Simulation summary

| Formula | Space group | Functional | Remark | Result | experiment |
|---|---|---|---|---|---|
| Cu2Cd Laves phase | P63/mmc, hexagonal | r2SCAN | - | highest lattice vibrational frequency 285 cm-1; phonon band center 134 cm-1; Debye temperature from the mean phonon frequency 258 K; widest phononic band gap 0 cm-1; phonon zero-point energy E_ZP 25.0 meV per atom; gravimetric heat capacity at constant volume (298 K) 0.300 J/g·K | - |
| Be1 Hg2 Te3 | Cmc21, orthorhombic | r2SCAN+rVV10 | - | highest lattice vibrational frequency 454 cm-1; frequency of the highest longitudinal optical (LO) mode at the Γ point 450 cm-1; phonon band center 146 cm-1; Debye temperature from the mean phonon frequency 279 K; widest phononic band gap 251 cm-1; phonon zero-point energy E_ZP 27.1 meV per atom | - |
| B1 F5 V1 | C2/c, monoclinic | r2SCAN+U | has imaginary modes | highest lattice vibrational frequency 1151 cm-1; frequency of the highest longitudinal optical (LO) mode at the Γ point 1147 cm-1 | - |
| inverse perovskite Sr3GeO | Pnma, orthorhombic | r2SCAN+rVV10 | - | highest lattice vibrational frequency 371 cm-1; phonon band center 153 cm-1; Debye temperature from the mean phonon frequency 294 K; widest phononic band gap 42 cm-1; phonon zero-point energy E_ZP 28.5 meV per atom; gravimetric heat capacity at constant volume (298 K) 0.335 J/g·K | - |
| LiNbO3-type MgSnO3 | - | r2SCAN | - | highest lattice vibrational frequency 728 cm-1; frequency of the highest longitudinal optical (LO) mode at the Γ point 728 cm-1; phonon band center 386 cm-1; Debye temperature from the mean phonon frequency 740 K; widest phononic band gap 44 cm-1; phonon zero-point energy E_ZP 71.7 meV per atom | - |
| Nd4 O7 Se3 Si2 | I41/amd, tetragonal | r2SCAN | - | highest lattice vibrational frequency 1010 cm-1; frequency of the highest longitudinal optical (LO) mode at the Γ point 1009 cm-1; phonon band center 337 cm-1; Debye temperature from the mean phonon frequency 646 K; widest phononic band gap 150 cm-1; phonon zero-point energy E_ZP 62.7 meV per atom | - |
| Na2C2O4N8·3H2O | C2, monoclinic | r2SCAN | - | highest lattice vibrational frequency 3714 cm-1; frequency of the highest longitudinal optical (LO) mode at the Γ point 3713 cm-1; phonon band center 849 cm-1; Debye temperature from the mean phonon frequency 1629 K; widest phononic band gap 1807 cm-1; phonon zero-point energy E_ZP 157.9 meV per atom | - |
| Al1 Cl4 Li1 | P21/c, monoclinic | r2SCAN | - | highest lattice vibrational frequency 554 cm-1; frequency of the highest longitudinal optical (LO) mode at the Γ point 554 cm-1; phonon band center 207 cm-1; Debye temperature from the mean phonon frequency 397 K; widest phononic band gap 113 cm-1; phonon zero-point energy E_ZP 38.5 meV per atom | - |
| Ga2 S5 Sr2 | Pbca, orthorhombic | r2SCAN | - | highest lattice vibrational frequency 403 cm-1; frequency of the highest longitudinal optical (LO) mode at the Γ point 403 cm-1; phonon band center 196 cm-1; Debye temperature from the mean phonon frequency 376 K; widest phononic band gap 31 cm-1; phonon zero-point energy E_ZP 36.5 meV per atom | - |
| davanite (K2TiSi6O15) | - | r2SCAN | - | highest lattice vibrational frequency 1218 cm-1; frequency of the highest longitudinal optical (LO) mode at the Γ point 1216 cm-1 | - |
| type-II clathrate Ge | Fd-3m | r2SCAN | - | highest lattice vibrational frequency 288 cm-1; phonon band center 189 cm-1; Debye temperature from the mean phonon frequency 362 K; widest phononic band gap 8 cm-1; phonon zero-point energy E_ZP 35.1 meV per atom; gravimetric heat capacity at constant volume (298 K) 0.317 J/g·K | Ge (diamond, Fd-3m): Debye temperature 370 K (0 K) |
| Au1 Li1 S1 | Fddd, orthorhombic | r2SCAN | - | highest lattice vibrational frequency 375 cm-1; frequency of the highest longitudinal optical (LO) mode at the Γ point 375 cm-1; phonon band center 194 cm-1; Debye temperature from the mean phonon frequency 372 K; widest phononic band gap 16 cm-1; phonon zero-point energy E_ZP 36.1 meV per atom | - |